First-principles data

We ran DFT-PBEsol on Ga$_4$B$_3$N$_7$ [R3] and found that its hole mass (harmonic mean over directions) is 0.573 m_e.
When Cs2NaSbBr6 [Fm-3m] is calculated with WC, the hole mass (harmonic mean over directions) is 1.618 m_e.
When Li$_2$RbBrCl$_2$ [Immm] (under uniaxial strain of +1.6% in the [010] direction) is calculated with DFT (LDA) (remark: doubtful), the hole mass (harmonic mean over directions) is 1.212 m_e.
We ran DFT-PBEsol on zinc-blende SiSn (-0.75% (111) biaxial strain) and found that its hole mass (harmonic mean over directions) is 0.092 m_e, its energy relative to the unstrained cell is 1.452 meV/atom and its mean in-plane stress, positive in tension is -1.083 GPa.
We ran optPBE-vdW on Bi$_2$MgTe$_4$ [R-3m] and found that its hole mass (harmonic mean over directions) is 0.331 m_e, its shear modulus (Hill average) is 16.54 GPa, its Young's modulus (Hill average) is 41.39 GPa, its elastic constant C11 is 61.70 GPa and its elastic constant C12 is 20.48 GPa.
We ran mBJ on VLiSe$_2$ [R3m] (+0.75% (0001) biaxial strain) and found that its hole mass (harmonic mean over directions) is 1.429 m_e.
We ran rev-vdW-DF2 on CdMg$_2$I$_6$ [C2/m] (remark: doubtful) and found that its hole mass (harmonic mean over directions) is 0.746 m_e.
When C$_2$F$_6$Hg$_2$O$_6$S$_2$ [P-1] (external pressure of 1.5 GPa) is calculated with r²SCAN+D3(BJ) (remark: doubtful), the hole mass (harmonic mean over directions) is 5.047 m_e.
We ran r²SCAN+D4 on Zn$_3$MgSe$_4$ [P3m1] (lattice fixed to that of MgZn$_3$S$_4$) and found that its hole mass (harmonic mean over directions) is 0.401 m_e.
When H$_8$NC$_3$Cl [P2$_1$/c] (under uniaxial strain of +2.4% in the [010] direction) is calculated with DFT-PBEsol, the hole mass (harmonic mean over directions) is 2.878 m_e, the energy relative to the unstrained cell is 0.186 meV/atom and the uniaxial stress, positive in tension is 0.266 GPa.
We ran r²SCAN+D3(BJ) on C$_4$H$_9$NO$_4$Se [Pc] (external pressure of 4 GPa) and found that its hole mass (harmonic mean over directions) is 1.391 m_e.
When β-V2O5 [P21/m] is calculated with r²SCAN+D3(BJ), the hole mass (harmonic mean over directions) is 2.353 m_e.
We ran DFT (LDA) on C$_8$H$_6$Se$_2$ [P2$_1$/c] (external pressure of 1 GPa) and found that its hole mass (harmonic mean over directions) is 1.797 m_e.
When Zn$_3$Pb$_2$S$_2$Se$_3$ [Imm2] is calculated with WC (remark: doubtful: the gap is so narrow that the bands may be inverted), the hole mass (harmonic mean over directions) is 0.426 m_e.
We ran LDA+U on CaHfN2O8 [P-3] (remark: doubtful) and found that its hole mass (harmonic mean over directions) is 1.732 m_e.
We ran MS2 on LaInS2 [R-3m] and found that its hole mass (harmonic mean over directions) is 0.398 m_e.
When ytterbium(II) iodide [Pnma] (lattice fixed to that of EuI$_2$) is calculated with DFT-PBEsol (remark: doubtful), the hole mass (harmonic mean over directions) is 8.491 m_e.
We ran rMS-RPBEl on TiAu$_3$NaTe$_4$ [P-43m] and found that its hole mass (harmonic mean over directions) is 0.294 m_e.
When Al$_4$Ga$_3$InN$_8$ [P3m1] (external pressure of 3 GPa) is calculated with DFT-PBEsol, the hole mass (harmonic mean over directions) is 0.788 m_e.
When magnesium acetylide [P4$_2$/mnm] (+3% (100) biaxial strain) is calculated with HLE17 (remark: doubtful), the hole mass (harmonic mean over directions) is 2.124 m_e.
We ran r²SCAN+D4 on C$_4$H$_4$N$_8$ [P2$_1$/c] (remark: doubtful) and found that its hole mass (harmonic mean over directions) is 3.144 m_e.
When MnCaBaO$_4$ [I4mm] (under uniaxial strain of +0.5% in the [001] direction) is calculated with DFT (r2SCAN) (remark: doubtful), the hole mass (harmonic mean over directions) is 1.358 m_e.
When CaBa$_2$Te$_3$ [P-3m1] is calculated with OFR2, the hole mass (harmonic mean over directions) is 0.415 m_e.
When W$_4$Se$_3$Te$_5$ [Cm] is calculated with r²SCAN+rVV10 (remark: doubtful), the hole mass (harmonic mean over directions) is 1.224 m_e.